Simulation summary

formula; space group; functional; result
Al2NiCl8; C2/m; r²SCAN+rVV10; E_form -1.6 eV/atom
Fe5O6; P-1; r²SCAN+U; "μ0M 0.00 T; E(lowest non-FM order) − E(FM) -93 meV per magnetic atom"